Calculated properties

Compound & Space group & Case & Method & Theoretical band-gap energy [eV] \\
\hline
Zn₆S₃SeTe₂ & No. 156 & -1.6% biaxial strain in the (0001) plane & HSE06@PBE & 1.14 \\